Calculated properties

When an O atom (neighbours Ga at 1.77 Å (which has 4 O), Zn at 1.89 Å (3 O), Zn at 1.97 Å (4 O); 2.94 Å from the defect) at an O vacancy (charge +2; the missing O was bonded to 3 Ga; nearest metals Ga at 2.3 Å, Ga at 2.3 Å, Ga at 2.9 Å, Zn at 3.0 Å and Ga at 3.0 Å) in amorphous In-Ga-Zn-O (In:Ga:Zn = 1:4:1) (spectrum broadened by 1 eV, photon energies calibrated using the experimental ZnO peak) is calculated with r2SCAN with half a core hole (remark: not checked against measurements; a learned potential made the glass; includes a lasting rearrangement of the glass), the oxygen K-edge photoabsorption cross section at peak 1 of 3 is 1.09 Mb, the O K-edge absorption cross section at the 2nd of 3 peaks is 1.01 Mb and the absolute height of the 3rd of 3 oxygen K-edge absorption peaks is 0.52 Mb.
We ran r2SCAN with a full core hole on an O atom (neighbours Zn at 1.87 Å (which has 4 O), Ga at 1.95 Å (5 O), Zn at 2.07 Å (4 O), In at 2.28 Å (5 O); 2.17 Å from the defect) at an O vacancy (charge +2; the missing O was bonded to 1 In, 1 Ga and 2 Zn; nearest metals Zn at 1.9 Å, Ga at 2.0 Å, In at 2.0 Å, Zn at 2.7 Å and Zn at 3.7 Å) in amorphous In-Ga-Zn-O (In:Ga:Zn = 2:1:1) (spectrum broadened by 1 eV, photon energies calibrated using the experimental ZnO peak) (remark: not checked against measurements; a learned potential made the glass; includes a lasting rearrangement of the glass) and found that its oxygen K-edge photoabsorption cross section at peak 1 of 2 is 1.21 Mb and its O K-edge absorption cross section at the 2nd of 2 peaks is 0.44 Mb.
We ran r2SCAN with a full core hole on an O atom (neighbours Ga at 1.85 Å (which has 4 O), Zn at 1.92 Å (5 O), In at 2.04 Å (5 O); 3.28 Å from the defect) at an O vacancy (charge 0; the missing O was bonded to 1 In, 1 Ga and 2 Zn; nearest metals Ga at 1.6 Å, In at 1.6 Å, Zn at 2.7 Å, Zn at 2.9 Å and Ga at 3.1 Å) in amorphous In-Ga-Zn-O (In:Ga:Zn = 1:1:2) (spectrum broadened by 1 eV, photon energies calibrated using the experimental ZnO peak) (remark: not checked against measurements; a learned potential made the glass) and found that its oxygen K-edge photoabsorption cross section at peak 1 of 4 is 0.76 Mb, its O K-edge absorption cross section at the 2nd of 4 peaks is 0.90 Mb, its absolute height of the 3rd of 4 oxygen K-edge absorption peaks is 0.60 Mb and its σ_peak (O K-edge, peak 4 of 4) is 0.42 Mb.
When an O atom (neighbours Ga at 1.88 Å (which has 4 O), Ga at 1.90 Å (4 O), Ga at 1.94 Å (4 O); 2.56 Å from the defect) at an O vacancy (charge 0; the missing O was bonded to 3 Ga; nearest metals Ga at 1.4 Å, Ga at 1.8 Å, Ga at 2.2 Å, Ga at 2.8 Å and Ga at 3.0 Å) in amorphous Ga2O3 (1 eV broadening, energy scale calibrated to ZnO's measured peak) is calculated with r2SCAN with a full core hole (remark: not checked against measurements; a learned potential made the glass), the oxygen K-edge photoabsorption cross section at peak 1 of 4 is 1.39 Mb, the O K-edge absorption cross section at the 2nd of 4 peaks is 0.76 Mb, the absolute height of the 3rd of 4 oxygen K-edge absorption peaks is 0.80 Mb and the σ_peak (O K-edge, peak 4 of 4) is 0.51 Mb.
When an O atom (neighbours In at 2.12 Å (which has 4 O), In at 2.13 Å (4 O), In at 2.28 Å (6 O), In at 2.40 Å (6 O); 2.31 Å from the defect) at an O vacancy (charge +2; the missing O was bonded to 2 In and 2 Zn; nearest metals Zn at 2.1 Å, In at 2.2 Å, In at 2.4 Å, Zn at 3.1 Å and In at 3.8 Å) in amorphous In-Ga-Zn oxide (In:Ga:Zn = 3:1:1) (1 eV broadening, energy scale calibrated to ZnO's measured peak) is calculated with r2SCAN with a full core hole (remark: not checked against measurements; a learned potential made the glass), the oxygen K-edge photoabsorption cross section at peak 1 of 3 is 1.11 Mb, the O K-edge absorption cross section at the 2nd of 3 peaks is 0.73 Mb and the absolute height of the 3rd of 3 oxygen K-edge absorption peaks is 0.71 Mb.
We ran r2SCAN with a full core hole on an O atom (neighbours Ga at 1.85 Å (which has 4 O), Ga at 1.86 Å (4 O), Zn at 2.10 Å (3 O); 3.36 Å from the defect) at an O vacancy (charge 0; the missing O was bonded to 2 Ga and 1 Zn; nearest metals Ga at 1.6 Å, Zn at 1.7 Å, Ga at 2.8 Å, Zn at 3.0 Å and Ga at 3.2 Å) in amorphous GaZnO_x (Ga/Zn = 1/1) (spectrum broadened by 1 eV, photon energies calibrated using the experimental ZnO peak) (remark: not checked against measurements; a learned potential made the glass) and found that its oxygen K-edge photoabsorption cross section at peak 1 of 3 is 1.12 Mb, its O K-edge absorption cross section at the 2nd of 3 peaks is 0.88 Mb and its absolute height of the 3rd of 3 oxygen K-edge absorption peaks is 0.44 Mb.
We ran r2SCAN with half a core hole on an O atom (of a hydroxyl; neighbours Ga at 1.91 Å (which has 4 O), In at 2.25 Å (5 O), Zn at 2.45 Å (5 O); H at 0.982 Å; 0.98 Å from the defect) at interstitial H (charge +1; as a hydroxyl; nearest metals Ga at 2.5 Å, In at 2.7 Å, In at 2.9 Å, Zn at 3.1 Å and Ga at 3.1 Å) in amorphous In-Ga-Zn-O (In:Ga:Zn = 2:3:1) (spectrum broadened by 1 eV, photon energies calibrated using the experimental ZnO peak) (remark: not checked against measurements; a learned potential made the glass) and found that its absorption cross-section at the only O K-edge peak is 1.46 Mb.
We ran LAK with a full core hole on r2SCAN geometries on an O atom (of a hydroxyl; neighbours Ga at 1.85 Å (which has 4 O), Ga at 1.99 Å (5 O); H at 0.982 Å; 0.98 Å from the defect) at interstitial H (charge +1; as a hydroxyl; nearest metals Ga at 2.3 Å, Zn at 2.5 Å, Zn at 2.6 Å, Ga at 2.6 Å and Zn at 2.8 Å) in amorphous InGaZnO4 (cooled at 270 K/ps) (1 eV broadening, energy scale calibrated to ZnO's measured peak) (remark: not checked against measurements; a learned potential made the glass; includes a lasting rearrangement of the glass) and found that its oxygen K-edge photoabsorption cross section at peak 1 of 3 is 1.23 Mb, its O K-edge absorption cross section at the 2nd of 3 peaks is 1.06 Mb and its absolute height of the 3rd of 3 oxygen K-edge absorption peaks is 0.58 Mb.
When an O atom (neighbours Ga at 1.87 Å (which has 4 O), Zn at 1.89 Å (4 O), Zn at 2.02 Å (4 O)) in amorphous GaZnO_x (Ga/Zn = 1/2) (lower-energy rearrangement of defect-free quenched sample 4, with a broadening of 1 eV, photon energies calibrated to the peak measured for ZnO) is calculated with r2SCAN with half a core hole (remark: not checked against measurements; a learned potential made the glass), the oxygen K-edge photoabsorption cross section at peak 1 of 4 is 1.27 Mb, the O K-edge absorption cross section at the 2nd of 4 peaks is 1.00 Mb, the absolute height of the 3rd of 4 oxygen K-edge absorption peaks is 0.71 Mb and the σ_peak (O K-edge, peak 4 of 4) is 0.57 Mb.
When an O atom (neighbours Ga at 1.85 Å (which has 4 O), Ga at 1.85 Å (4 O), Ga at 1.89 Å (5 O)) in amorphous GaZnO_x (Ga/Zn = 5/1) (pristine, quenched model 8, 1 eV broadening, energies calibrated against the measured ZnO peak) is calculated with r2SCAN with half a core hole (remark: not checked against measurements; a learned potential made the glass), the oxygen K-edge photoabsorption cross section at peak 1 of 3 is 1.15 Mb, the O K-edge absorption cross section at the 2nd of 3 peaks is 1.32 Mb and the absolute height of the 3rd of 3 oxygen K-edge absorption peaks is 0.64 Mb.
When an O atom (neighbours Ga at 1.81 Å (which has 5 O), Ga at 1.87 Å (5 O), In at 2.05 Å (7 O)) in amorphous InGaO_x (In/Ga = 1/2) (pristine, quenched model 1, 1 eV broadening, energies calibrated against the measured ZnO peak) is calculated with r2SCAN with a full core hole (remark: not checked against measurements; a learned potential made the glass), the oxygen K-edge photoabsorption cross section at peak 1 of 3 is 1.13 Mb, the O K-edge absorption cross section at the 2nd of 3 peaks is 0.85 Mb and the absolute height of the 3rd of 3 oxygen K-edge absorption peaks is 0.71 Mb.
We ran r2SCAN with a full core hole on an O atom (neighbours Ga at 1.87 Å (which has 4 O), Zn at 2.00 Å (4 O), Zn at 2.06 Å (3 O), Zn at 2.08 Å (4 O)) in amorphous GaZnO_x (Ga/Zn = 1/5) (pristine, quenched model 1, 1 eV broadening, energies calibrated against the measured ZnO peak) (remark: not checked against measurements; a learned potential made the glass) and found that its absorption cross-section at the only O K-edge peak is 1.18 Mb.
We ran r2SCAN with a full core hole on an O atom (neighbours Ga at 1.84 Å (which has 4 O), Zn at 1.94 Å (4 O), Zn at 2.20 Å (5 O), Zn at 2.40 Å (5 O); 3.26 Å from the defect) at an O vacancy (charge +2; the missing O was bonded to 2 In and 2 Zn; nearest metals Zn at 2.4 Å, In at 2.6 Å, Zn at 2.6 Å, In at 2.7 Å and In at 3.3 Å) in amorphous In-Ga-Zn oxide (In:Ga:Zn = 5:1:3) (1 eV broadening, energy scale calibrated to ZnO's measured peak) (remark: not checked against measurements; a learned potential made the glass; includes a lasting rearrangement of the glass) and found that its oxygen K-edge photoabsorption cross section at peak 1 of 2 is 0.99 Mb and its O K-edge absorption cross section at the 2nd of 2 peaks is 0.84 Mb.
When an O atom (neighbours Ga at 1.84 Å (which has 4 O), In at 2.19 Å (5 O), In at 2.44 Å (5 O), In at 2.44 Å (6 O); 2.33 Å from the defect) at an O vacancy (charge 0; the missing O was bonded to 2 In and 2 Ga; nearest metals Ga at 1.6 Å, In at 2.1 Å, Ga at 2.2 Å, In at 2.4 Å and Ga at 3.4 Å) in amorphous In-Ga oxide (In:Ga = 2:1) (1 eV broadening, energy scale calibrated to ZnO's measured peak) is calculated with LAK with a full core hole on r2SCAN geometries (remark: not checked against measurements; a learned potential made the glass; the structure isn't a minimum in HSE06), the oxygen K-edge photoabsorption cross section at peak 1 of 3 is 0.90 Mb, the O K-edge absorption cross section at the 2nd of 3 peaks is 0.83 Mb and the absolute height of the 3rd of 3 oxygen K-edge absorption peaks is 0.41 Mb.
When an O atom (of a hydroxyl; neighbours Ga at 1.85 Å (which has 4 O), Ga at 2.09 Å (5 O); H at 0.987 Å; 0.99 Å from the defect) at interstitial H (charge +1; as a hydroxyl; nearest metals Ga at 2.3 Å, Ga at 2.4 Å, Ga at 2.6 Å, Zn at 2.6 Å and Zn at 3.0 Å) in amorphous GaZnO_x (Ga/Zn = 2/1) (spectrum broadened by 1 eV, photon energies calibrated using the experimental ZnO peak) is calculated with r2SCAN with a full core hole (remark: not checked against measurements; a learned potential made the glass), the oxygen K-edge photoabsorption cross section at peak 1 of 3 is 0.70 Mb, the O K-edge absorption cross section at the 2nd of 3 peaks is 1.09 Mb and the absolute height of the 3rd of 3 oxygen K-edge absorption peaks is 1.24 Mb.
We ran r2SCAN with a full core hole on an O atom (of a hydroxyl; neighbours Zn at 1.91 Å (which has 4 O), In at 2.30 Å (6 O); H at 0.976 Å; 0.98 Å from the defect) at interstitial H (charge +1; as a hydroxyl; nearest metals Zn at 2.4 Å, In at 2.6 Å, In at 2.8 Å, In at 2.9 Å and In at 3.0 Å) in amorphous InZnO_x (In/Zn = 2/1) (spectrum broadened by 1 eV, photon energies calibrated using the experimental ZnO peak) (remark: not checked against measurements; a learned potential made the glass; the structure isn't a minimum in HSE06) and found that its oxygen K-edge photoabsorption cross section at peak 1 of 2 is 1.36 Mb and its O K-edge absorption cross section at the 2nd of 2 peaks is 0.77 Mb.
When an O atom (neighbours Zn at 1.94 Å (which has 4 O), In at 2.10 Å (6 O), In at 2.13 Å (6 O), In at 2.32 Å (6 O)) in amorphous In-Ga-Zn-O (In:Ga:Zn = 2:1:3) (pristine, quenched model 1, 1 eV broadening, energies calibrated against the measured ZnO peak) is calculated with r2SCAN with half a core hole (remark: not checked against measurements; a learned potential made the glass), the oxygen K-edge photoabsorption cross section at peak 1 of 2 is 0.94 Mb and the O K-edge absorption cross section at the 2nd of 2 peaks is 1.19 Mb.
We ran r2SCAN with half a core hole on an O atom (neighbours Zn at 1.97 Å (which has 4 O), Zn at 1.97 Å (5 O), In at 2.16 Å (5 O), In at 2.21 Å (5 O); 3.61 Å from the defect) at an O vacancy (charge +2; the missing O was bonded to 2 In and 2 Zn; nearest metals Zn at 2.1 Å, Zn at 2.3 Å, In at 2.4 Å, In at 2.4 Å and Zn at 2.8 Å) in amorphous InZnO_x (In/Zn = 1/2) (spectrum broadened by 1 eV, photon energies calibrated using the experimental ZnO peak) (remark: not checked against measurements; a learned potential made the glass; includes a lasting rearrangement of the glass) and found that its oxygen K-edge photoabsorption cross section at peak 1 of 2 is 1.13 Mb and its O K-edge absorption cross section at the 2nd of 2 peaks is 1.00 Mb.
We ran LAK with a full core hole on r2SCAN geometries on an O atom (neighbours Ga at 1.87 Å (which has 4 O), In at 2.19 Å (6 O), In at 2.33 Å (6 O), In at 2.46 Å (7 O)) in amorphous InGaO_x (In/Ga = 3/1) (pristine, quenched model 7, 1 eV broadening, energies calibrated against the measured ZnO peak) (remark: not checked against measurements; a learned potential made the glass) and found that its oxygen K-edge photoabsorption cross section at peak 1 of 2 is 1.24 Mb and its O K-edge absorption cross section at the 2nd of 2 peaks is 1.01 Mb.
When an O atom (neighbours Zn at 1.96 Å (which has 4 O), Zn at 2.02 Å (4 O), In at 2.24 Å (5 O), In at 2.26 Å (6 O)) in amorphous InZnO_x (In/Zn = 1/1) (pristine, quenched model 6, 1 eV broadening, energies calibrated against the measured ZnO peak) is calculated with LAK with a full core hole on r2SCAN geometries (remark: not checked against measurements; a learned potential made the glass), the oxygen K-edge photoabsorption cross section at peak 1 of 2 is 1.01 Mb and the O K-edge absorption cross section at the 2nd of 2 peaks is 1.00 Mb.
We ran LAK with a full core hole on r2SCAN geometries on an O atom (neighbours Ga at 1.82 Å (which has 4 O), In at 2.12 Å (6 O), In at 2.20 Å (6 O)) in amorphous InGaO_x (In/Ga = 1/5) (pristine, quenched model 7, 1 eV broadening, energies calibrated against the measured ZnO peak) (remark: not checked against measurements; a learned potential made the glass) and found that its oxygen K-edge photoabsorption cross section at peak 1 of 4 is 1.05 Mb, its O K-edge absorption cross section at the 2nd of 4 peaks is 0.95 Mb, its absolute height of the 3rd of 4 oxygen K-edge absorption peaks is 0.66 Mb and its σ_peak (O K-edge, peak 4 of 4) is 0.42 Mb.
We ran LAK with a full core hole on r2SCAN geometries on an O atom (neighbours Ga at 1.93 Å (which has 4 O), Zn at 2.01 Å (4 O), In at 2.18 Å (6 O), In at 2.20 Å (6 O)) in amorphous In-Ga-Zn-O (In:Ga:Zn = 1:3:2) (pristine, quenched model 8, 1 eV broadening, energies calibrated against the measured ZnO peak) (remark: not checked against measurements; a learned potential made the glass) and found that its oxygen K-edge photoabsorption cross section at peak 1 of 2 is 0.98 Mb and its O K-edge absorption cross section at the 2nd of 2 peaks is 1.08 Mb.
When an O atom (neighbours Zn at 1.95 Å (which has 4 O), In at 2.10 Å (5 O), In at 2.17 Å (5 O), Zn at 2.21 Å (5 O)) in amorphous In-Ga-Zn-O (In:Ga:Zn = 3:1:2) (pristine, quenched model 6, 1 eV broadening, energies calibrated against the measured ZnO peak) is calculated with LAK with a full core hole on r2SCAN geometries (remark: not checked against measurements; a learned potential made the glass), the oxygen K-edge photoabsorption cross section at peak 1 of 3 is 1.07 Mb, the O K-edge absorption cross section at the 2nd of 3 peaks is 0.50 Mb and the absolute height of the 3rd of 3 oxygen K-edge absorption peaks is 0.45 Mb.
We ran r2SCAN with half a core hole on the mean spectrum of 8 random O atoms in amorphous InZnO_x (In/Zn = 1/3) (pristine, quenched model 5, 1 eV broadening, energies calibrated against the measured ZnO peak) (remark: not checked against measurements; a learned potential made the glass) and found that its absorption cross-section at the only O K-edge peak is 1.01 Mb.
We ran r2SCAN with half a core hole on an O atom (neighbours Ga at 1.85 Å (which has 4 O), In at 2.15 Å (5 O), In at 2.28 Å (6 O)) in amorphous In-Ga-Zn-O (In:Ga:Zn = 3:2:1) (pristine, quenched model 6, 1 eV broadening, energies calibrated against the measured ZnO peak) (remark: not checked against measurements; a learned potential made the glass) and found that its oxygen K-edge photoabsorption cross section at peak 1 of 2 is 1.09 Mb and its O K-edge absorption cross section at the 2nd of 2 peaks is 1.08 Mb.
When an O atom (neighbours Zn at 1.98 Å (which has 4 O), In at 2.05 Å (6 O), In at 2.13 Å (5 O)) in amorphous In-Ga-Zn-O (In:Ga:Zn = 4:1:1) (pristine, quenched model 5, 1 eV broadening, energies calibrated against the measured ZnO peak) is calculated with r2SCAN with half a core hole (remark: not checked against measurements; a learned potential made the glass), the oxygen K-edge photoabsorption cross section at peak 1 of 3 is 0.85 Mb, the O K-edge absorption cross section at the 2nd of 3 peaks is 1.02 Mb and the absolute height of the 3rd of 3 oxygen K-edge absorption peaks is 0.57 Mb.
We ran r2SCAN with a full core hole on an O atom (neighbours In at 2.10 Å (which has 5 O), In at 2.20 Å (5 O), In at 2.22 Å (6 O), In at 2.23 Å (6 O)) in amorphous In2O3 (pristine, quenched model 7, 1 eV broadening, energies calibrated against the measured ZnO peak) (remark: not checked against measurements; a learned potential made the glass) and found that its oxygen K-edge photoabsorption cross section at peak 1 of 4 is 0.90 Mb, its O K-edge absorption cross section at the 2nd of 4 peaks is 1.00 Mb, its absolute height of the 3rd of 4 oxygen K-edge absorption peaks is 0.48 Mb and its σ_peak (O K-edge, peak 4 of 4) is 0.37 Mb.
We ran r2SCAN with half a core hole on an O atom (neighbours Ga at 1.87 Å (which has 4 O), Zn at 2.00 Å (4 O), Zn at 2.07 Å (4 O), Zn at 2.15 Å (4 O); 3.15 Å from the defect) at an O vacancy (charge +2; the missing O was bonded to 1 In, 1 Ga and 2 Zn; nearest metals Zn at 2.6 Å, In at 2.6 Å, Ga at 2.7 Å, Zn at 2.8 Å and Ga at 3.2 Å) in amorphous In-Ga-Zn oxide (In:Ga:Zn = 1:1:4) (1 eV broadening, energy scale calibrated to ZnO's measured peak) (remark: not checked against measurements; a learned potential made the glass) and found that its oxygen K-edge photoabsorption cross section at peak 1 of 4 is 1.15 Mb, its O K-edge absorption cross section at the 2nd of 4 peaks is 1.21 Mb, its absolute height of the 3rd of 4 oxygen K-edge absorption peaks is 0.52 Mb and its σ_peak (O K-edge, peak 4 of 4) is 0.53 Mb.
When an O atom (neighbours Zn at 2.09 Å (which has 4 O), In at 2.22 Å (5 O), In at 2.23 Å (5 O), In at 2.34 Å (7 O)) in amorphous In-Ga-Zn-O (In:Ga:Zn = 2:1:2) (pristine, quenched model 5, 1 eV broadening, energies calibrated against the measured ZnO peak) is calculated with r2SCAN with a full core hole (remark: not checked against measurements; a learned potential made the glass), the oxygen K-edge photoabsorption cross section at peak 1 of 3 is 1.28 Mb, the O K-edge absorption cross section at the 2nd of 3 peaks is 0.67 Mb and the absolute height of the 3rd of 3 oxygen K-edge absorption peaks is 0.57 Mb.
We ran LAK with a full core hole on r2SCAN geometries on an O atom (neighbours Ga at 1.91 Å (which has 5 O), In at 2.09 Å (6 O), In at 2.11 Å (5 O)) in amorphous InGaO_x (In/Ga = 1/1) (pristine, quenched model 5, 1 eV broadening, energies calibrated against the measured ZnO peak) (remark: not checked against measurements; a learned potential made the glass) and found that its oxygen K-edge photoabsorption cross section at peak 1 of 2 is 1.03 Mb and its O K-edge absorption cross section at the 2nd of 2 peaks is 0.88 Mb.